Relaxed structures from a DFT study of interstitial P in Al8SbAs7 (F-43m)

They can include metastable forms and reference structures, such as a clean host or a free molecule. Learned potentials proposed many of the starting structures, and made any amorphous part.

A periodic cell (Al32As28PSb4, charge +1), relaxed in r2SCAN with forces of up to 0.14 eV/Å left:
65
Lattice="0 11.485 0 -11.485 0 0 0 0 11.485" pbc="T T T"
As -2.885 2.833 0.022
Al -7.888 10.333 1.257
Al -10.199 1.646 1.441
Al -1.473 4.308 1.424
Al -10.104 7.11 1.445
Al -4.088 7.131 1.379
Al -4.273 1.362 1.485
Al -7.223 4.232 1.482
Al -1.442 9.977 1.479
P -5.889 10.546 2.261
As -5.748 2.822 2.847
As -8.982 0.203 2.917
As -0.079 2.969 2.905
As -8.596 5.737 2.852
As -2.863 5.692 2.888
As -0.011 8.569 2.872
As -2.746 11.478 2.897
As -5.381 8.406 2.977
Al -7.27 1.446 4.195
Al -1.395 1.447 4.347
Al -9.965 4.248 4.26
Al -4.327 4.261 4.299
Al -7.172 7.149 4.3
Al -1.486 7.188 4.265
Al -10.153 10.032 4.341
Al -4.033 9.953 4.336
As -8.595 2.842 5.74
As -2.892 2.849 5.744
Sb -11.471 5.711 5.75
As -5.735 5.709 5.736
As -8.605 8.624 5.681
Sb -5.738 11.423 5.657
As -2.781 8.547 5.846
As -0.017 11.481 5.796
Al -10.043 1.423 7.177
Al -4.29 1.451 7.2
Al -1.494 4.216 7.229
Al -7.185 4.277 7.18
Al -4.296 7.112 7.18
Al -9.97 7.226 7.193
Al -7.217 9.97 7.199
Al -1.416 10.04 7.222
As -5.762 2.807 8.632
As -11.478 2.85 8.608
As -8.608 5.738 8.596
As -2.876 5.687 8.621
As -11.48 8.572 8.579
As -5.736 8.574 8.572
As -8.61 11.445 8.591
As -2.902 11.468 8.594
Al -10.038 9.965 9.931
Al -1.531 1.49 9.964
Al -4.258 4.192 9.999
Al -10.062 4.312 10.022
Al -1.406 7.126 10.012
Al -7.211 7.216 9.965
Al -4.264 9.951 9.984
Al -7.273 1.415 10.057
Sb -0.017 0 11.425
As -8.722 8.53 11.416
As -2.795 8.602 11.431
As -5.673 11.405 11.44
As -8.646 2.885 11.482
Sb -5.737 5.729 11.472
As -0.018 5.702 11.472

A periodic cell (Al64As56PSb8, atomic moments summing to 0.5 μB), relaxed in r2SCAN with forces of up to 0.11 eV/Å left:
129
Lattice="-11.485 0 11.485 0 11.485 11.485 -11.485 11.485 0" pbc="T T T"
Sb -5.745 5.75 0.011
As -8.607 8.617 0.019
As -5.744 2.872 2.884
As -0.066 2.9 2.932
As -8.614 5.75 2.88
As -2.87 5.743 2.876
As -11.485 8.629 2.857
As -8.596 11.387 2.981
Al -4.31 4.317 4.315
Al -7.163 7.175 4.307
Al -12.943 12.913 4.329
Al -10.067 10.017 4.351
As -2.859 2.882 5.731
As -5.741 5.742 5.747
As -8.594 8.628 5.72
As -11.492 11.482 5.747
As -8.616 2.874 5.766
As -2.869 8.613 5.762
Sb -5.726 11.46 5.775
As -8.612 14.356 5.756
Sb -11.49 17.239 5.766
Al -10.029 7.316 7.149
Al -7.169 4.308 7.185
Al -4.315 7.172 7.184
Al -12.927 10.058 7.168
Al -10.059 12.918 7.175
Al -15.677 12.961 7.203
Al -7.237 9.979 7.257
Al -12.985 15.738 7.251
As -8.643 5.864 8.482
As -14.368 5.757 8.61
As -17.21 8.61 8.618
As -11.503 8.624 8.606
As -5.743 8.597 8.637
As -14.34 11.469 8.617
As -8.617 11.49 8.615
As -2.866 11.477 8.638
As -17.146 14.341 8.551
As -11.478 14.359 8.619
As -5.753 14.357 8.617
As -14.361 17.236 8.631
As -8.611 17.229 8.622
As -11.493 20.108 8.635
Al -10.319 4.58 9.747
Al -18.583 12.859 9.927
Al -7.275 7.233 9.991
Al -10.003 9.999 9.986
Al -12.975 12.98 9.993
Al -15.726 15.714 9.991
Al -12.932 7.19 10.051
Al -15.753 10.024 10.056
Al -4.317 10.049 10.062
Al -7.182 12.92 10.059
Al -10.052 15.803 10.059
Al -12.919 18.661 10.06
P -8.666 3.106 10.234
As -17.177 11.452 11.444
Sb -11.458 0.041 11.483
Sb -5.808 5.682 11.473
As -11.515 5.771 11.504
As -14.335 8.602 11.491
As -8.622 8.626 11.49
As -2.883 8.604 11.482
Sb -11.483 11.489 11.496
As -5.751 11.485 11.488
As -14.348 14.352 11.499
As -8.614 14.36 11.488
As -2.897 14.363 11.495
As -11.484 17.229 11.492
As -19.619 13.804 12.236
Al -12.943 4.306 12.915
Al -10.041 7.189 12.917
Al -18.644 10.068 12.91
Al -7.18 10.057 12.925
Al -15.789 12.905 12.913
Al -4.326 12.918 12.926
Al -12.915 15.797 12.924
Al -15.771 18.694 12.945
Al -10.053 18.664 12.923
Al -12.976 21.491 12.95
Al -15.728 7.243 12.984
Al -12.968 9.986 12.99
Al -9.986 12.983 12.99
Al -7.238 15.738 12.989
Al -21.579 12.864 13.225
Al -18.619 15.762 13.209
As -5.754 8.6 14.343
As -2.871 11.489 14.345
As -14.375 17.222 14.341
As -8.635 5.776 14.4
As -17.225 8.62 14.355
As -11.474 8.608 14.365
As -14.349 11.483 14.359
As -8.614 11.481 14.37
As -11.487 14.357 14.366
As -17.115 14.33 14.476
Al -12.979 7.24 15.744
Al -15.724 9.987 15.738
Al -9.99 15.736 15.745
Al -13.001 18.739 15.693
Al -15.734 21.467 15.711
Al -10.05 10.051 15.806
Al -12.909 12.908 15.797
Al -18.705 12.962 15.778
Al -7.238 12.979 15.753
Al -21.486 15.739 15.761
Al -15.75 15.807 15.846
Al -18.661 18.672 15.811
As -11.482 11.481 17.235
As -14.364 14.327 17.22
As -17.225 17.233 17.234
Sb -11.515 17.244 17.194
As -20.101 20.089 17.226
As -14.361 20.099 17.221
Sb -17.214 22.956 17.222
Al -12.916 10.057 18.671
Al -10.052 12.916 18.67
Al -15.731 12.974 18.745
Al -18.66 15.804 18.664
Al -13.049 15.758 18.659
Al -21.478 18.732 18.741
Al -15.802 18.67 18.658
Al -18.707 21.443 18.706
As -11.599 14.364 20.001
As -20.096 22.917 20.063
Al -12.995 13.004 21.489
Al -15.748 15.746 21.473
Al -18.718 18.732 21.482
Al -21.462 21.474 21.488

A periodic cell (Al32As28PSb4, atomic moments summing to 0.5 μB), relaxed in r2SCAN with forces of up to 0.18 eV/Å left:
65
Lattice="0 11.485 0 -11.485 0 0 0 0 11.485" pbc="T T T"
As -8.6 2.886 0
As -8.619 8.627 0.017
As -2.872 8.613 0.009
Al -4.268 1.344 1.346
Al -1.395 4.296 1.406
Al -10.088 7.187 1.413
Al -9.971 1.49 1.481
Al -7.223 4.266 1.506
Al -4.253 7.228 1.508
Al -7.17 10.032 1.463
Al -1.487 9.987 1.489
As -5.697 2.744 2.723
As -2.806 5.738 2.833
As -8.654 5.792 2.837
As -11.469 2.864 2.861
As -5.748 8.577 2.921
As -0.002 8.626 2.864
As -8.611 11.483 2.873
As -2.856 11.475 2.867
Al -4.034 4.028 4.102
Al -7.213 1.497 4.232
Al -9.982 4.261 4.229
Al -1.382 1.395 4.296
Al -1.47 7.236 4.254
Al -4.245 9.988 4.255
Al -10.085 10.082 4.301
Al -7.236 7.184 4.381
As -6.103 4.869 4.856
As -11.476 0 5.746
Sb -5.731 0.008 5.742
As -8.621 2.869 5.748
Sb -11.462 5.753 5.74
As -2.836 8.633 5.747
As -8.679 8.685 5.733
As -2.766 2.801 5.765
P -6.133 6.483 6.474
Al -10.052 1.426 7.177
Al -4.24 1.492 7.236
Al -1.442 4.256 7.236
Al -7.194 4.368 7.222
Al -10 7.267 7.246
Al -7.236 10.005 7.236
Al -1.416 10.072 7.185
Al -4.174 7.314 7.351
As -8.604 0.024 8.615
As -2.863 0.003 8.622
As -11.454 2.874 8.619
As -5.725 2.905 8.594
As -2.818 5.734 8.638
As -0.007 8.634 8.631
As -8.671 5.759 8.673
As -5.73 8.711 8.697
Al -7.164 1.454 10.046
Al -1.471 1.497 9.977
Al -4.232 4.253 9.999
Al -7.233 7.258 10.009
Al -9.976 10.008 9.996
Al -10.068 4.308 10.086
Al -1.419 7.184 10.071
Al -4.295 10.094 10.102
Sb -11.482 0.003 11.483
As -2.847 2.863 11.473
Sb -5.731 5.747 11.482
As -0.006 5.752 11.48
As -5.761 11.467 11.478

A periodic cell (Al32As28PSb4, atomic moments summing to 0.5 μB), relaxed in r2SCAN with forces of up to 0.17 eV/Å left:
65
Lattice="0 11.485 0 -11.485 0 0 0 0 11.485" pbc="T T T"
Sb -0.02 0.043 0.006
As -11.462 5.776 0.014
Sb -5.731 5.787 0.019
As -8.616 8.624 0.002
As -5.731 11.464 0.016
P -2.093 2.521 1.006
Al -10.02 7.188 1.443
Al -7.178 10.046 1.428
Al -4.244 1.381 1.5
Al -9.982 1.531 1.51
Al -7.207 4.249 1.49
Al -4.229 7.286 1.497
Al -1.481 9.998 1.514
Al -1.273 4.522 1.699
As -8.601 0.002 2.853
As -5.694 2.878 2.856
As -8.572 5.757 2.87
As -2.895 5.827 2.942
As -11.447 8.625 2.871
As -5.749 8.627 2.871
As -11.355 2.903 3.009
As -2.869 11.405 2.963
Al -7.211 1.491 4.225
Al -1.398 1.421 4.321
Al -9.886 4.282 4.327
Al -4.308 4.321 4.329
Al -7.157 7.188 4.31
Al -1.458 7.266 4.267
Al -4.257 9.942 4.295
Al -10.02 10.062 4.312
As -2.853 2.876 5.727
As -5.746 5.756 5.748
As -8.595 8.618 5.745
As -2.854 8.585 5.742
Sb -5.747 11.479 5.736
As -8.579 2.846 5.758
Sb -11.451 5.76 5.751
As -11.451 11.47 5.751
Al -7.216 4.324 7.137
Al -1.397 9.983 7.119
Al -10.04 1.426 7.188
Al -4.241 1.487 7.209
Al -1.473 4.253 7.214
Al -4.31 7.201 7.155
Al -7.234 10.002 7.248
Al -9.972 7.247 7.256
As -5.811 2.884 8.513
As -2.814 5.825 8.547
As -2.869 11.357 8.48
As -8.601 0.012 8.634
As -0.002 2.872 8.614
As -8.618 5.731 8.627
As -11.46 8.622 8.625
As -5.743 8.608 8.615
Al -1.528 1.374 9.836
Al -4.405 4.468 9.753
Al -7.248 7.246 9.998
Al -9.991 10.012 10.014
Al -4.303 10.049 10.036
Al -7.148 1.442 10.06
Al -10.061 4.303 10.075
Al -1.412 7.203 10.067
As -3.494 2.507 10.716
As -8.593 2.884 11.482
As -2.851 8.637 11.477

A periodic cell (Al32As28PSb4, charge +3), relaxed in r2SCAN:
65
Lattice="0 11.485 0 -11.485 0 0 0 0 11.485" pbc="T T T"
As -8.701 2.887 0.014
Sb -5.758 5.745 0.011
As -0.034 5.734 -0.001
As -2.841 8.67 0.003
P -0.133 0.201 0.199
Al -4.292 1.466 1.448
Al -1.522 4.37 1.434
Al -1.413 10.078 1.444
Al -7.245 4.257 1.535
Al -10.134 7.134 1.46
Al -4.259 7.284 1.49
Al -7.077 10.054 1.501
Al -10.329 1.655 1.652
As -2.853 0.026 2.846
As -0.008 8.644 2.844
As -8.709 0.029 2.868
As -5.734 2.89 2.868
As -8.634 5.764 2.869
As -2.932 5.781 2.868
As -5.745 8.615 2.912
As -0.173 3.028 3.011
Al -7.252 1.552 4.23
Al -1.537 7.268 4.221
Al -4.241 10.018 4.241
Al -10.009 4.31 4.285
Al -4.335 4.338 4.322
Al -7.195 7.172 4.316
Al -10.103 10.034 4.326
Al -1.516 1.446 4.358
Sb -5.756 0.047 5.722
As -0.032 0.015 5.719
As -8.631 2.895 5.737
Sb -0.075 5.748 5.728
As -5.762 5.768 5.736
As -8.644 8.609 5.73
As -2.895 8.639 5.731
As -2.922 2.89 5.763
Al -10.132 1.485 7.109
Al -7.192 4.344 7.142
Al -4.301 7.171 7.15
Al -1.492 10.102 7.124
Al -10.036 7.189 7.174
Al -7.16 9.914 7.163
Al -4.242 1.499 7.265
Al -1.527 4.237 7.256
As -8.595 0.032 8.509
As -0.164 8.523 8.512
As -5.725 2.947 8.572
As -0.008 2.853 8.633
As -8.644 5.743 8.588
As -2.888 5.756 8.614
As -5.695 8.62 8.604
As -2.829 0.024 8.655
Al -9.792 9.529 9.486
Al -7.177 7.186 9.897
Al -7.041 1.546 10.026
Al -10.105 4.339 10.019
Al -4.232 4.266 10.002
Al -4.277 10.061 10.041
Al -1.41 1.454 10.077
Al -1.494 7.138 10.098
Sb -9.091 11.42 11.359
As -5.705 0.018 11.483
As -2.858 2.862 11.482
As -8.613 8.544 11.482

A periodic cell (Al32As28PSb4, charge +3), relaxed in HSE06:
65
Lattice="0 11.485 0 -11.485 0 0 0 0 11.485" pbc="T T T"
Sb -11.477 0.067 0.001
As -5.736 0.057 0.001
As -2.864 2.943 0.007
As -11.474 5.812 0.001
As -8.601 8.681 0.003
Al -4.344 1.509 1.395
Al -1.473 4.425 1.412
Al -10.059 7.282 1.402
Al -7.157 10.109 1.422
Al -9.946 1.538 1.484
Al -7.202 4.305 1.467
Al -4.231 7.308 1.507
Al -1.467 9.997 1.475
As -8.519 5.925 2.784
As -2.979 11.439 2.757
As -8.592 0.052 2.856
As -5.728 2.945 2.872
As -11.482 2.971 2.861
As -2.833 5.826 2.903
As -11.472 8.641 2.915
As -5.738 8.681 2.866
Al -1.617 1.337 4.124
Al -7.219 1.538 4.211
Al -9.923 4.626 4.187
Al -4.324 4.424 4.266
Al -1.393 7.196 4.343
Al -7.137 7.282 4.324
Al -4.259 10 4.277
Al -10 10.094 4.266
As -11.481 0.038 5.745
Sb -5.736 0.067 5.742
Sb -11.474 2.901 5.74
As -8.596 2.971 5.747
As -2.876 2.97 5.742
P -11.475 5.801 5.74
As -5.736 5.813 5.739
As -8.65 8.641 5.737
As -2.818 8.64 5.746
Al -10.079 7.196 7.143
Al -7.147 4.426 7.222
Al -4.332 7.276 7.166
Al -7.21 9.997 7.217
Al -1.475 10.093 7.225
Al -4.253 1.534 7.277
Al -1.534 4.613 7.284
Al -9.859 1.336 7.367
As -2.885 0.045 8.634
As -5.742 2.943 8.613
As -11.477 2.97 8.627
As -8.638 5.826 8.583
As -11.481 8.64 8.568
As -5.73 8.673 8.62
As -2.938 5.916 8.688
As -8.491 11.438 8.729
Al -1.528 1.534 10.002
Al -4.262 4.302 10.011
Al -7.243 7.307 9.982
Al -10.013 10 10.009
Al -7.13 1.51 10.094
Al -10 4.423 10.074
Al -1.416 7.276 10.082
Al -4.321 10.101 10.071
As -8.606 2.945 11.478
Sb -5.73 5.829 11.48
As -2.869 8.674 11.48

A periodic cell (Al32As28PSb4, charge +2, net moment 1 μB), relaxed in HSE06:
65
Lattice="0 11.485 0 -11.485 0 0 0 0 11.485" pbc="T T T"
As -2.853 2.837 0.012
As -2.882 8.667 0.014
Al -4.306 1.382 1.4
Al -1.415 4.304 1.388
Al -10.019 7.168 1.411
Al -7.159 10.034 1.409
Al -9.953 1.455 1.463
Al -7.257 4.238 1.463
Al -4.267 7.265 1.466
Al -1.479 9.996 1.495
As -5.788 2.811 2.773
As -11.466 2.853 2.8
As -2.871 5.733 2.791
As -11.445 8.608 2.834
As -8.611 5.741 2.87
As -5.752 8.609 2.876
As -8.599 11.443 2.854
As -2.87 11.464 2.858
Al -4.427 4.308 4.131
Al -7.215 1.443 4.218
Al -1.337 1.355 4.191
Al -9.917 4.125 4.173
Al -1.496 7.258 4.164
Al -4.225 9.955 4.243
Al -7.169 7.157 4.304
Al -10.04 10.033 4.291
As -2.946 2.758 5.496
As -8.564 2.832 5.727
Sb -11.404 5.689 5.665
As -5.732 5.714 5.708
As -8.635 8.573 5.725
As -2.828 8.58 5.736
As -11.463 11.47 5.718
Sb -5.697 11.478 5.723
P -2.384 4.97 5.872
Al -9.993 1.383 7.117
Al -7.162 4.306 7.142
Al -4.283 7.142 7.128
Al -1.423 10.059 7.146
Al -7.217 9.97 7.219
Al -4.257 1.503 7.272
Al -9.984 7.28 7.334
Al -1.205 4.488 7.838
As -5.745 2.89 8.606
As -8.602 5.716 8.592
As -5.707 8.59 8.565
As -0.024 8.642 8.629
As -8.585 11.473 8.591
As -2.85 11.483 8.587
As -11.342 2.762 8.715
As -2.93 5.87 8.84
Al -7.149 1.405 10.033
Al -1.498 1.443 10.022
Al -7.215 7.238 9.951
Al -9.955 9.988 9.984
Al -4.313 10.047 10.012
Al -4.276 4.193 10.062
Al -9.973 4.304 10.101
Al -1.382 7.264 10.174
As -8.576 2.835 11.466
As -11.445 5.735 11.479
Sb -5.758 5.756 11.482
As -8.585 8.595 11.464
Sb -11.457 11.455 11.478
As -5.731 11.455 11.453

A periodic cell (Al32As28PSb4, charge +1), relaxed in HSE06:
65
Lattice="0 11.485 0 -11.485 0 0 0 0 11.485" pbc="T T T"
As -2.851 2.857 0.003
As -11.43 5.753 0.005
As -2.896 8.717 0.051
Al -4.318 1.411 1.394
Al -9.94 1.455 1.446
Al -1.411 4.319 1.39
Al -10.014 7.183 1.426
Al -7.152 10.039 1.405
Al -7.282 4.25 1.465
Al -4.266 7.252 1.457
Al -1.481 10.012 1.509
As -5.805 2.844 2.764
As -11.447 2.853 2.787
As -2.867 5.743 2.785
As -11.456 8.617 2.839
As -2.891 11.459 2.838
As -8.622 5.743 2.883
As -5.758 8.596 2.87
As -8.598 11.442 2.852
Al -1.317 1.312 4.139
Al -4.385 4.302 4.127
Al -7.214 1.455 4.205
Al -9.941 4.15 4.198
Al -1.495 7.245 4.171
Al -4.238 9.95 4.239
Al -7.171 7.149 4.317
Al -10.033 10.02 4.294
As -3.004 2.619 5.327
As -8.562 2.843 5.723
As -5.709 5.711 5.702
Sb -0.018 5.657 5.652
As -8.666 8.535 5.742
As -2.827 8.587 5.727
Sb -5.739 11.449 5.718
As -11.451 11.468 5.715
P -2.375 4.693 6.031
Al -10.003 1.41 7.119
Al -7.142 4.309 7.135
Al -4.23 7.108 7.135
Al -1.414 10.052 7.146
Al -4.226 1.478 7.196
Al -7.243 9.943 7.218
Al -10.041 7.2 7.317
Al -1.278 4.54 7.978
As -5.695 8.585 8.549
As -8.577 0.009 8.582
As -2.841 0.005 8.576
As -5.678 2.903 8.568
As -8.591 5.712 8.593
As -0.005 8.643 8.632
As -11.344 2.795 8.723
As -2.896 6.005 8.955
Al -7.208 7.246 9.944
Al -7.116 1.435 10.003
Al -1.49 1.458 10.015
Al -4.25 4.251 10.05
Al -9.945 10.005 9.975
Al -4.31 10.058 10
Al -9.969 4.309 10.103
Al -1.368 7.342 10.246
As -8.563 2.838 11.45
As -5.731 11.47 11.441
Sb -5.78 5.748 11.483
As -8.582 8.605 11.458
Sb -11.463 11.456 11.474

A periodic cell (Al32As28PSb4, charge -1), relaxed in HSE06:
65
Lattice="0 11.485 0 -11.485 0 0 0 0 11.485" pbc="T T T"
Sb -11.47 0.026 0.001
As -8.613 8.652 0.03
Sb -5.745 5.73 0.059
Al -4.056 1.245 1.201
Al -1.401 4.346 1.445
Al -10.087 7.226 1.443
Al -9.977 1.518 1.503
Al -4.257 7.269 1.506
Al -1.462 9.993 1.486
Al -7.186 10.124 1.467
Al -7.217 4.242 1.595
As -6.085 2.032 2.03
As -8.674 0.012 2.943
As -11.475 2.91 2.881
As -8.671 5.816 2.851
As -2.829 5.8 2.871
As -5.755 8.65 2.88
As -0.011 8.636 2.881
As -2.794 11.476 2.885
P -6.124 3.691 3.678
Al -7.222 1.616 4.229
Al -4.259 10.035 4.246
Al -1.403 1.472 4.318
Al -9.987 4.294 4.275
Al -7.19 7.192 4.314
Al -1.487 7.284 4.271
Al -10.097 10.068 4.32
Al -4.18 4.521 4.485
Sb -5.737 0.085 5.707
As -8.622 8.657 5.74
As -0.012 0.026 5.764
As -8.685 2.872 5.8
As -2.837 2.902 5.766
Sb 0 5.79 5.765
As -2.881 8.658 5.758
As -5.75 5.879 5.855
Al -10.09 1.461 7.207
Al -4.256 1.534 7.246
Al -7.196 4.334 7.17
Al -4.318 7.261 7.238
Al -7.241 10.065 7.214
Al -1.436 10.085 7.179
Al -1.49 4.294 7.256
Al -9.979 7.275 7.254
As -2.871 0.022 8.612
As -8.613 0.057 8.629
As -5.755 2.907 8.626
As -0.01 2.913 8.61
As -8.622 5.766 8.636
As -2.88 5.789 8.63
As -5.783 8.642 8.616
As -0.005 8.651 8.623
Al -1.456 1.51 9.965
Al -4.258 4.278 10.006
Al -7.24 7.239 10.041
Al -9.973 10.019 9.997
Al -4.305 10.01 9.99
Al -7.179 1.484 10.102
Al -10.093 4.338 10.052
Al -1.434 7.204 10.06
As -2.783 2.921 11.436
As -5.727 11.395 11.372
As -8.659 2.958 11.483
As -0.01 5.791 11.484
As -2.871 8.634 11.478

A periodic cell (Al32As28PSb4, net moment 1 μB), relaxed in HSE06:
65
Lattice="0 11.485 0 -11.485 0 0 0 0 11.485" pbc="T T T"
Sb -11.472 0.029 0.007
As -0.018 5.789 0.011
As -2.866 8.628 0
As -8.614 8.656 0.026
Sb -5.757 5.731 0.066
Al -4.005 1.15 1.188
Al -10.095 7.242 1.436
Al -7.157 10.102 1.433
Al -9.989 1.541 1.491
Al -1.417 4.344 1.455
Al -4.258 7.268 1.507
Al -1.451 9.982 1.489
Al -7.325 4.314 1.579
As -6.059 2.042 1.949
As -8.618 0.049 2.893
As -11.476 2.918 2.885
As -2.85 5.793 2.884
As -8.697 5.859 2.888
As -11.473 8.652 2.894
As -5.752 8.652 2.879
As -2.775 11.449 2.911
P -6.123 3.6 3.576
Al -1.397 1.478 4.322
Al -7.301 1.604 4.331
Al -10.013 4.316 4.282
Al -7.189 7.223 4.327
Al -1.49 7.293 4.271
Al -4.26 10.022 4.256
Al -10.056 10.097 4.323
Al -4.194 4.496 4.502
Sb -5.734 0.081 5.719
As -11.478 0.04 5.758
As -8.7 2.93 5.838
As -2.841 2.893 5.773
Sb -0.017 5.803 5.779
As -5.754 5.866 5.836
As -8.615 8.673 5.751
As -2.88 8.659 5.766
Al -10.086 1.46 7.226
Al -7.189 4.364 7.208
Al -4.31 7.242 7.228
Al -7.232 10.062 7.232
Al -1.422 10.089 7.172
Al -4.251 1.53 7.259
Al -1.499 4.296 7.266
Al -9.984 7.289 7.255
As -2.857 0.02 8.606
As -8.607 0.058 8.635
As -5.753 2.909 8.628
As -0.009 2.919 8.618
As -8.629 5.785 8.644
As -2.887 5.782 8.645
As -5.771 8.625 8.606
As -0.007 8.655 8.627
Al -1.459 1.512 9.971
Al -4.267 4.273 10.018
Al -7.237 7.248 10.04
Al -9.978 10.024 9.997
Al -4.278 9.988 9.966
Al -7.17 1.48 10.09
Al -10.099 4.357 10.054
Al -1.433 7.202 10.062
As -5.705 11.375 11.338
As -2.804 2.91 11.453
As -8.66 2.956 11.47

A periodic cell (Al32As28PSb4, charge -3), relaxed in HSE06 with forces of up to 0.13 eV/Å left:
65
Lattice="0 11.485 0 -11.485 0 0 0 0 11.485" pbc="T T T"
As -11.397 5.721 0.033
As -5.671 0 0.09
As -8.548 2.79 0.127
As -2.825 2.859 0.074
As -2.85 8.554 0.073
Sb -11.468 11.483 0.067
As -8.587 8.744 0.186
P -5.499 5.586 0.28
Al -4.242 1.433 1.527
Al -7.043 4.283 1.461
Al -1.359 4.285 1.486
Al -9.966 7.144 1.476
Al -4.272 7.106 1.496
Al -9.941 1.443 1.595
Al -1.452 9.938 1.561
Al -7.103 10.078 1.552
As -5.687 2.851 2.949
As -8.524 5.69 2.89
As -2.852 5.695 2.897
As -11.438 8.56 2.924
As -5.694 8.552 2.911
As -2.813 11.46 2.948
As -11.422 2.862 2.956
As -8.569 11.446 2.966
Al -7.204 1.465 4.295
Al -1.498 7.173 4.276
Al -4.207 9.939 4.306
Al -1.382 1.427 4.386
Al -9.966 4.277 4.377
Al -4.261 4.28 4.393
Al -7.134 7.124 4.358
Al -10.039 10.024 4.352
As -8.545 8.638 5.704
As -8.528 2.833 5.783
As -2.808 2.862 5.827
As -5.706 5.715 5.835
Sb -11.403 5.907 5.841
As -2.846 8.566 5.808
As -11.438 11.47 5.816
Sb -5.692 11.47 5.782
Al -10.02 1.47 7.243
Al -1.42 10.027 7.217
Al -4.177 1.441 7.314
Al -7.134 4.31 7.343
Al -1.388 4.275 7.282
Al -4.281 7.144 7.283
Al -7.211 9.976 7.292
Al -9.576 7.6 7.665
As -9.374 5.218 7.824
As -5.567 8.746 8.646
As -8.584 0.016 8.671
As -11.475 2.829 8.729
As -5.642 2.806 8.71
As -2.87 5.688 8.72
As -0.05 8.645 8.694
As -2.803 11.448 8.676
Al -7.727 7.983 9.513
Sb -7.344 5.496 9.88
Al -9.956 9.973 10.04
Al -7.131 1.407 10.127
Al -1.481 1.474 10.052
Al -9.88 4.313 10.085
Al -1.405 7.132 10.11
Al -4.216 10.072 10.147
Al -4.315 4.3 10.213

A periodic cell (Al32As28PSb4, charge -2, net moment 1 μB), relaxed in HSE06:
65
Lattice="0 11.485 0 -11.485 0 0 0 0 11.485" pbc="T T T"
As -11.398 5.729 0.031
As -5.669 0.004 0.093
As -8.577 2.801 0.084
As -2.816 2.853 0.089
As -2.868 8.531 0.069
Sb -11.476 11.456 0.081
P -5.559 5.505 0.209
As -8.61 8.786 0.228
Al -4.236 1.418 1.532
Al -7.071 4.226 1.472
Al -1.361 4.299 1.488
Al -9.964 7.132 1.482
Al -4.311 7.068 1.454
Al -9.942 1.433 1.565
Al -1.462 9.909 1.56
Al -7.094 10.103 1.575
As -11.44 2.833 2.923
As -8.516 5.676 2.886
As -2.834 5.719 2.923
As -5.696 8.53 2.892
As -11.422 8.561 2.935
As -2.817 11.428 2.947
As -5.674 2.846 2.954
As -8.563 11.481 2.974
Al -7.177 1.465 4.319
Al -9.923 4.181 4.312
Al -1.432 7.196 4.333
Al -4.206 9.907 4.3
Al -1.394 1.411 4.375
Al -4.266 4.292 4.398
Al -7.138 7.125 4.362
Al -10.027 10.048 4.35
As -8.557 8.642 5.698
As -8.514 2.819 5.81
As -2.842 2.829 5.813
Sb -11.403 5.682 5.837
As -5.72 5.723 5.841
As -2.826 8.563 5.822
Sb -5.678 11.446 5.771
As -11.445 11.471 5.804
Al -10.019 1.442 7.24
Al -1.421 10.057 7.223
Al -4.207 1.43 7.312
Al -1.449 4.179 7.324
Al -7.2 4.369 7.342
Al -4.274 7.13 7.281
Al -7.202 9.987 7.274
As -9.48 5.401 7.752
Al -9.439 7.788 7.809
As -5.52 8.785 8.624
As -8.575 0.01 8.671
As -11.447 2.812 8.737
As -5.688 2.815 8.673
As -2.871 5.675 8.727
As -0.062 8.655 8.684
As -2.796 11.482 8.684
Al -7.621 8.096 9.616
Sb -7.381 5.588 9.854
Al -9.895 4.364 10.041
Al -9.969 9.988 10.042
Al -7.128 1.408 10.127
Al -1.456 1.472 10.076
Al -1.4 7.13 10.108
Al -4.298 4.235 10.18
Al -4.192 10.098 10.155

A periodic cell (Al32As28PSb4, charge +3), relaxed in DD-RSH-CAM:
65
Lattice="0 11.485 0 -11.485 0 0 0 0 11.485" pbc="T T T"
Sb -11.477 0.068 0.001
As -5.736 0.057 0.001
As -2.864 2.942 0.007
As -11.474 5.812 0.001
As -8.601 8.681 0.002
Al -4.344 1.509 1.395
Al -1.472 4.425 1.412
Al -10.059 7.282 1.402
Al -7.157 10.109 1.422
Al -9.946 1.539 1.485
Al -7.202 4.305 1.467
Al -4.23 7.308 1.509
Al -1.467 9.997 1.477
As -8.517 5.926 2.783
As -2.979 11.438 2.756
As -8.592 0.051 2.857
As -5.728 2.945 2.872
As -11.482 2.971 2.861
As -2.832 5.825 2.903
As -11.472 8.64 2.916
As -5.737 8.681 2.866
Al -1.616 1.337 4.125
Al -7.22 1.539 4.211
Al -9.923 4.628 4.187
Al -4.324 4.423 4.266
Al -1.391 7.193 4.345
Al -7.137 7.282 4.324
Al -4.258 9.999 4.278
Al -10.002 10.095 4.267
As -11.48 0.039 5.745
Sb -5.736 0.067 5.741
Sb -11.474 2.905 5.74
As -8.596 2.972 5.747
As -2.876 2.971 5.742
P -11.475 5.799 5.74
As -5.736 5.812 5.739
As -8.651 8.64 5.737
As -2.817 8.639 5.746
Al -10.08 7.193 7.141
Al -7.147 4.425 7.222
Al -4.333 7.277 7.166
Al -7.211 9.996 7.218
Al -1.474 10.094 7.224
Al -4.252 1.535 7.277
Al -1.534 4.615 7.284
Al -9.86 1.337 7.366
As -2.885 0.044 8.634
As -5.742 2.942 8.613
As -11.477 2.971 8.626
As -8.638 5.825 8.582
As -11.481 8.639 8.567
As -5.73 8.673 8.62
As -2.939 5.917 8.689
As -8.491 11.438 8.729
Al -1.528 1.534 10.001
Al -4.262 4.301 10.011
Al -7.244 7.308 9.98
Al -10.013 9.999 10.007
Al -7.13 1.509 10.094
Al -10.001 4.423 10.074
Al -1.416 7.276 10.082
Al -4.321 10.101 10.071
As -8.606 2.945 11.478
Sb -5.73 5.83 11.48
As -2.869 8.674 11.48
